ZnO (zinc oxide), Na on the Zn site next to Li on the Zn site, charge -1, spin 1/2, about C1 symmetry, nucleus: O with 1 Li at 1.93 Å and 3 Zn at 1.93 to 1.95 Å, 2.92 Å from the atom with the most spin by PBEsol on HSE06 geometries => isotropic ¹⁷O hyperfine coupling a -5.06 MHz, axial ¹⁷O hyperfine coupling b (A∥ = a + 2b) -10.8 MHz, quadrupole coupling eQVzz/h of ¹⁷O 2.26 MHz, net spin on the atom (in its Voronoi cell) 0.067 electrons
amorphous InGaZnO₄ with a low mass density of 4.75 g cm⁻³, O atom (bonded to 1 In, 1 Ga and 1 Zn; 3.14 Å from the defect) at an O vacancy holding one H (charge +1; as H on metal; the missing O was bonded to 2 In and 1 Ga; nearest metals Ga at 1.7 Å, In at 2.2 Å, In at 2.3 Å, Ga at 3.0 Å and Zn at 3.1 Å) by HSE06 on r²SCAN geometries (remark: such values missed their lab check; a learned potential made the glass) => quadrupole coupling C_Q of ¹⁷O -3.93 MHz
near-interface Si vacancy with added H at Si₃N₄ on Si(001), distance from interface 1 into the Si: 3.8 Å by HSE06 hybrid DFT (remark: one site in one model; the defect moves or rebonds away from this site; includes a wider rearrangement of the stack; not checked against measurements) => binding energy (positive if bound) relative to a free H atom (charge -2 before and after) 2.12 eV, binding energy (positive if bound) relative to a free H atom (Fermi level at the CBM of Si) 2.12 eV
bixbyite In2O3 [Ia-3], Ti on In's site next to a vacancy of In, on the In site with 6 O neighbours at a mean 2.18 Å and the In site with 6 O neighbours at a mean 2.19 Å, net spin 2 μB at charge +2 and 1 μB at charge +1 by HISS (remark: the same atoms are lower as another defect; such values missed their lab check) => vertical emission energy if radiative (electron capture at charge +2) 1.20 eV
gas-phase proton-transfer reaction MoOCl₂F₂ + HF → MoOClF₃ + HCl by ωB97X-D3(BJ) => Mo-Cl distance (reacting bond in the first reactant) 2.26 Å, Mo-Cl Mayer bond order (reacting bond in the first reactant) 1.05, Hirshfeld charge on the Mo in the first reactant 0.96 e, H-F distance (reacting bond in the second reactant) 0.93 Å, H-F Mayer bond order (reacting bond in the second reactant) 0.97
reconstructed F-terminated a-Al₂O₃ surface, one impact of a neutral 25 eV Ar atom, normal incidence, aim point 0.1 Å from the highest-lying Al, line–atom distances 0.84 Å (F, 1.3 Å above top) and 0.10 Å (Al, at top), 0 K slab by PBEsol on r²SCAN geometries (remark: not checked against measurements; one trajectory, not a mean; a learned potential made the glass) => lasting energy change (of the relaxed slab and whatever left it, at rest, over the untouched slab and the free projectile) 1.28 eV
hafnon (hafnium silicate), H interstitial defect next to Y on the Hf site, charge +1, spin 1/2, about C1 symmetry, nucleus: O with 1 Si at 1.68 Å, 1 Hf at 2.18 Å and 1 Y at 2.63 Å, with the most spin by r²SCAN on HSE06 geometries (remark: in a test radical the isotropic part was over 25% off the all-electron value) => isotropic ¹⁷O hyperfine coupling a -66.3 MHz, axial ¹⁷O hyperfine coupling b (A∥ = a + 2b) -70.9 MHz
the aqueous cleavage of the Si-O bond of SiF3-OH by H3PO4 with H3O⁺, 3 further explicit waters, etchant at 1 mol/L, its parts already together, associative path by r²SCAN-D4/SMD//B3LYP-D4 (remark: this method missed its lab check; the change with temperature is unreliable) => log10 of the Eyring rate per bond in s⁻¹ (80 °C, 1 mol/L of preassociated etchant) 3.4, log10 of the Eyring rate per bond in s⁻¹ (160 °C, 1 mol/L of preassociated etchant) 3.1
gaseous Co(MeCp)(C4H6), name: (butadiene)(methylcyclopentadienyl)cobalt by binary-encounter-Bethe (BEB) theory on G0W0 levels//ωB97X-D3(BJ) (remark: not checked against measurements) => total electron-impact ionization cross section at 50 eV 27.8 Å², total electron-impact ionization cross section at 70 eV 29.7 Å², total electron-impact ionization cross section at 100 eV 29.4 Å², total electron-impact ionization cross section at 200 eV 24.1 Å², total electron-impact ionization cross section at 500 eV 14.6 Å², total electron-impact ionization cross section at 1000 eV 9.03 Å²
Si₀.₅Ge₀.₅(100)-(2×1) slab whose dimer atoms each carry one Cl, N atom (in FN; bonded to F, and to Si and Ge of the surface) of reacted NF3 (split into FN (on Ge and Si), F (on Si) and F (on Ge)), adsorption density 0.82 nm⁻² by r²SCAN ΔSCF on r²SCAN+rVV10 geometries (remark: not checked against measurements; one random arrangement of the alloy; other products may be lower; less sure, as electrons probably drifted into a level that the hole pulls down) => core-level N 1s binding-energy shift (relative to N bonded to 3 F in gaseous NF3) -9.46 eV, final-state (screening) part of the N 1s shift (relative to N bonded to 3 F in gaseous NF3) -4.15 eV
HfF₄ (1̄11) surface, top Hf atom (originally bonded to 6 F) carrying 4 OCH3 (the surface has 4 F fewer), surface unit cell of 1.78 nm² by r²SCAN+rVV10 (remark: a state may be metastable) => Bader charge of the Hf atom 2.73 e, total Bader charge of the ligands -2.46 e, outward displacement of the Hf atom 0.02 Å, length of the Hf atom's shortest bond to the surface 2.10 Å, number of the Hf atom's remaining bonds to the surface 2
Pd substituting for Cu at the Σ5 (310)[001] symmetric tilt grain boundary in θ-CuAl2, one solute atom per 0.91 nm² by RPBE (remark: not checked against measurements) => Rice-Wang change in the work of separation per solute atom (negative if embrittling) (solute at its most stable site on either fracture surface) 0.10 eV
GaAs (gallium arsenide), Rh on the Ga site, N↑ − N↓ equivalent to 0 μB at q = +2 and 1 μB at q = +1 by HISS (remark: one charge would lose its carrier to a band; this method missed its lab check) => transition level above valence band (+2/+1) -0.02 eV, transition level below conduction band (+2/+1) 1.74 eV
4H-SiC [P63mc], Ge on Si's site next to interstitial H, on the quasi-cubic site of Si, net spin 1 μB at charge 0 and 0 μB at charge -1 by r2SCAN meta-GGA (remark: one charge is never the lowest (negative U); the pair isn't bound at some charges; such barriers missed their lab check, and real ones can be far lower) => classical capture barrier from the configuration-coordinate curves (electron capture at charge 0) 0.70 eV, Marcus capture barrier (electron capture at charge 0) 0.63 eV, Marcus capture barrier (hole capture at charge -1) 0.03 eV
Al(acac)(CH₃)₂ on the Al-terminated Ni₂Al₃(101̄1) surface, acac: acetylacetonate by r²SCAN+rVV10//rev-vdW-DF2 (remark: the same calculation in rev-vdW-DF2 missed its lab check on binding energies) => harmonic free energy of adsorption at 10 Pa (200 °C) -1.36 eV, harmonic free energy of adsorption at 10 Pa (300 °C) -1.03 eV, harmonic free energy of adsorption at 10 Pa (400 °C) -0.70 eV
CaO [Fm-3m], in shear on (111) along [11-2], other stresses relaxed by RPBE (remark: the same calculation in r2SCAN missed its lab check; in r2SCAN an instability sets in before the peak) => ideal shear strength (first peak of the true stress) 16.1 GPa
In-Ga-O in the amorphous phase (In:Ga at. ratio 1:1), Ga atom (neighbours O at 1.82, 1.91, 1.94 and 2.03 Å; H at 1.62 Å; nearest metal Ga at 2.99 Å; 1.62 Å from the defect) at interstitial H (charge -1; as H on metal; nearest metals Ga at 1.6 Å, In at 2.0 Å, Ga at 2.7 Å, In at 2.7 Å and Ga at 3.3 Å) by LAK on r²SCAN geometries (remark: such values missed their lab check; a learned potential made the glass; usually not the lowest form at this charge) => quadrupole coupling C_Q of ⁷¹Ga -10.4 MHz, field-gradient asymmetry η 0.32
NH₂/NH-terminated β-Si₃N₄(101̄0) with 4.5 NH₂ nm⁻² and 4.5 NH nm⁻², In atom (bonded to 3 C, and to N of the surface) of intact adsorbed InMe3, adsorption density 0.76 nm⁻² by r²SCAN ΔSCF on r²SCAN+rVV10 geometries (remark: not checked against measurements) => core-level In 3d5/2 binding-energy shift (relative to In bonded to 3 C in gaseous InMe3) -2.48 eV, initial-state part of the In 3d5/2 shift (relative to In bonded to 3 C in gaseous InMe3) -1.31 eV, final-state (screening) part of the In 3d5/2 shift (relative to In bonded to 3 C in gaseous InMe3) -1.17 eV
hydroxylated monoclinic ZrO₂(1̄11) surface (4.5 bridging OH/nm²), surface Zr atom (bonded to 6 O, and to N of the adsorbate; 1.5 Å below the adsorbate-free surface's top heavy atom; one of 2 alike) beside intact adsorbed HfCp(NMe2)3, adsorption density 0.75 nm⁻² by PBEsol ΔSCF on r²SCAN+rVV10 geometries (remark: its lab check passed, but had no case like this; partly dissociated, with a bond stretched by over 18%; at best metastable, as a reacted form is lower; a bond of the surface opens; less sure, as electrons probably drifted into a level that the hole pulls down; less sure for a transition metal in a compound) => core-level Zr 3d5/2 binding-energy shift (relative to the substrate's own line) -0.04 eV
the reaction HF* → F* + H* on Si-terminated ZrSi2(021) (axes c < a < b) by harmonic transition-state theory on r²SCAN+rVV10//rev-vdW-DF2 (remark: the same calculation in rev-vdW-DF2 missed its lab check on barriers) => log10 of the forward rate constant in s⁻¹ (200 °C) 13.0, log10 of the forward rate constant in s⁻¹ (300 °C) 13.1, log10 of the forward rate constant in s⁻¹ (400 °C) 13.0, log10 of the backward rate constant in s⁻¹ (300 °C, per site at unit coverages) -2.2, log10 of the reaction probability per collision from the gas (300 °C) 0.0
Si₃H₈* dissociation to SiH₃SiH₂SiH₂* + H* on the Co/Si termination of CoSi(100), Cp-precovered at 1.9 nm⁻², 1.56 nm² surface supercell by optB88-vdW//rev-vdW-DF2 (remark: the same calculation in rev-vdW-DF2 missed its lab check on clean surfaces' barriers) => energy of the transition state relative to the gas-phase reactant -2.53 eV
clean Ru(0001) surface, band of the in-plane vibration of H bonded to three Ru (the lower in wavenumber of 2 such; one mode per cell) at the reacting site after the step BH3 → BH2* + H*, 1.0 nm² supercell by rev-vdW-DF2 (remark: not checked against measurements; the product may have lower forms) => infrared intensity (per cell, field normal to the surface) 0.0 km/mol
solid Fe(C5H4Me)2, molecular crystal, space group P21/c, 4 formula units per primitive cell by rev-vdW-DF2 => lowest optical phonon wavenumber at Γ 29 cm-1
(Si2O)≡Si• + S near the interface of HfO₂/SiO₂ on Si(001), at a depth of 0.5 Å in Si, measured from interface 4 between its lower (001) face and SiO₂ by HISS (remark: one site in one model; the site was built around H, so may be tight; a lower structure may be missing; its depth differs with its charge; not checked against measurements) => passivation reaction energy (negative if exothermic) exchanging atoms with orthorhombic S8 (Fermi level at mid-gap of Si) -1.29 eV, passivation reaction energy (negative if exothermic) from H2S, releasing H2 (Fermi level at mid-gap of Si) -0.79 eV
CN adsorbed on Ni-terminated δ-Ni2Si(100) (axes b < a < c) precovered with 8.6 SiCl per nm², 1.05 nm² cell by RPBE//rev-vdW-DF2 (remark: the same calculation in rev-vdW-DF2 missed its lab check on clean surfaces; the layer has a lower arrangement that the search missed) => formation energy (against CH4(g), NH3(g) and H2(g)) 4.40 eV, change in adsorption energy from the clean surface (positive if weaker) 1.96 eV
amorphous HfO2 with 6.7 OH per nm², then modified (OH replaced by F: 5.0 per nm²), recoil ejection of HfF from the surface, kick along the outward normal to the group HfF as a whole, which has 3 Hf-O and 2 Hf-F bonds to the surface and whose Hf lies 1.91 Å below the highest atom, 1.19 nm² cell at 0 K, one trajectory after a recoil of 17.33 eV, the departing fragment being the kicked atoms with any ligands that hung on them, less any that have broken away by r²SCAN molecular dynamics (remark: a learned potential made the glass) => greatest force pulling the departing fragment back 9.14 eV/Å, rise of the departing fragment at the greatest force 1.54 Å
AlAs (aluminum arsenide), O on the As site next to Be on the Al site, charge 0, C3v symmetry, atom: the defect's O, with 3 Al as neighbours by r2SCAN meta-GGA => on-site force constant (stiffest axis, with all other atoms held) 10.4 eV/Å², on-site force constant (middle axis, with all other atoms held) 10.4 eV/Å², on-site force constant (softest axis, with all other atoms held) 5.79 eV/Å²
IrCl₃ adsorbed on Si-terminated IrSi(011) (axes b < a < c) with 12.7 H per nm² adsorbed beforehand, 1.57 nm² surface supercell by rev-vdW-DF2 (remark: this method missed its lab check on clean surfaces; it may split as it lands; a bond is so stretched that an adsorbate may be little more than its pieces; an adsorbed state may be short-lived) => change in adsorption energy from the clean surface (positive if weaker) 0.65 eV
calcium- and titanium-codoped wurtzite Al₀.₆₇Sc₀.₃₃N, with 8.33% and 8.33% of cation sites occupied, respectively, single-domain, fully relaxed Al₂₄Sc₁₆Ti₄Ca₄N₄₈ supercell, one special quasi-random structure by r²SCAN+rVV10 (remark: this method missed its lab check; functionals disagree widely) => piezoelectric constant d33,f of a clamped film (along c) 18.23 pm/V
diamond (carbon), Na at a substitutional site, N↑ − N↓ equivalent to 3 μB at q = 0 and 2 μB at q = -1 by r2SCAN meta-GGA (remark: the spin is unsure; such values missed their lab check) => relaxation energy (charge 0, from the geometry of charge -1) 0.08 eV, Huang Rhys factor (charge 0, from the geometry of charge -1) 2.6, effective phonon energy (charge 0, along the 0/-1 configuration coordinate) 31 meV, relaxation energy (charge -1, from the geometry of charge 0) 0.04 eV, Huang Rhys factor (charge -1, from the geometry of charge 0) 1.2, effective phonon energy (charge -1, along the 0/-1 configuration coordinate) 36 meV
amorphous In-Ga-Zn oxide (In:Ga:Zn = 2:1:1), O atom (bonded to 2 In and 1 Ga; 2.84 Å from the defect) at an O vacancy with one H 2.1 Å away (charge -1; as H on metal; the missing O was bonded to 2 In and 1 Ga; the metals nearest to the vacant site are Ga at 1.5 Å, In at 1.7 Å, In at 2.3 Å, Ga at 3.8 Å and In at 3.9 Å) by HSE06 on r²SCAN geometries (remark: such values missed their lab check; a learned potential made the glass; metals trap two of the electrons, and in HSE06 such forms are almost never as stable as charge +1) => quadrupole coupling C_Q of ¹⁷O 5.84 MHz
the reaction SiH2N(CH3)2* → SiHN(CH3)2* + H* on Mo/Si-terminated tetragonal MoSi2(110) by rev-vdW-DF2 (remark: not checked against measurements) => reaction energy (each species adsorbed separately) -0.02 eV